Calculated properties

We ran r2SCAN meta-GGA on a nitrogen-for-oxygen substitution in cubic Dy2O3 and found that its Bader charge of the N atom in charge state +4 is 0.08 e.
When a nitrogen-for-oxygen substitution in rhombohedral TiBaO3 (space group R3m) is calculated with r2SCAN meta-GGA, the Bader charge of the N atom in charge state +5 is 0.37 e, the Bader charge of the N atom in charge state +4 is 0.05 e, the Bader charge of the N atom in charge state +3 is -0.22 e, the Bader charge of the N atom in charge state +1 is -0.82 e, the Bader charge of the N atom in charge state 0 is -1.20 e and the Bader charge of the N atom in charge state -1 is -1.49 e.